First-principles data

Compound  Symmetry  System  Functional  Remark  Result
ferroelectric orthorhombic (Pca2_1) Hf0.5Zr0.5O2(111) sandwiched between short-circuited Ir(111) electrodes  -  idealized single-domain stack with sharp interfaces, ordered alloy film of 8 cation planes, its in-plane lattice imposed on cubic close-packed Ir, polarization taken as the change from cubic fluorite  r2SCAN+rVV10  the same calculation in HSE06 missed its lab check  EC − EF at the interface that the polarisation points away from 2.16 eV; electron barrier height for polarization directed toward the interface 2.30 eV; hole Schottky barrier height with polarization pointing away from the interface 2.42 eV; Φp (P pointing toward the interface) 2.28 eV
zinc-blende InSb  F-43m  Na on In's site  r2SCAN+rVV10  -  unpaired electron count at charge 0 0.0; unpaired electron count at charge -1 1; unpaired electron count at charge -2 0.0
H2O* + F* → HF* + OH* on Mo(110) predosed to 10.7 F per nm²  -  lateral cell area: 1.12 nm²  optB88-vdW//rev-vdW-DF2  the same calculation in rev-vdW-DF2 missed its lab check on clean surfaces' barriers; the layer has a lower arrangement that the search missed; the layer rearranges into a higher form than its reference, and a lower one may exist  ΔETS relative to the clean surface (gas-phase reference for both) 0.17 eV
hydroxylated (101) surface of α-cristobalite SiO2, 4.9 OH nm⁻², all single silanols  -  reaction O-Hf(C5H5)(NMe2)2* + O3 → O-Hf(C5H5)(NMe2)(NMeCH2-OOOH)* (oxidant's insertion; following O-H* + HfCp(NMe2)3 → O-Hf(C5H5)(NMe2)2* + HNMe2; the grafted Hf is bonded to one O of the surface), lateral cell area of 1.63 nm²  r2SCAN+rVV10  -  C-O internuclear distance across the new bond in the optimized product structure 1.47 Å; H-O internuclear distance across the new bond in the optimized product structure 0.98 Å